First-principles data

Ti4MoN4 (space group I4/m) by DFT (r2SCAN) → calculated band gap 0.00 eV